First-principles data

[HSE06] At4 Cl1 Na5 (I4/mmm): calculated smallest direct band-gap energy E_g,dir = 3.55 eV, calculated band gap in the presence of spin-orbit coupling = 2.57 eV, calculated minimum direct band gap with spin-orbit coupling = 2.57 eV
[r²SCAN] Co4 Fe1 (C2/m): σ_abs/V for a small spherical nanoparticle in water at λ = 400–700 nm = 15 μm²/μm³, σ_abs/V for a small spherical nanoparticle in water at λ = 700–1350 nm = 4.9 μm²/μm³
[r²SCAN] Sc2 Sn1 Zn5 (Cmcm): DOS at E_F with SOC = 0.35 per eV per atom
[r²SCAN] Ir1 Sc2 Si2 (C2/m), Ir-193 Moessbauer spectrometry: Ir isomer shift relative to Ir metal = 0.35 mm/s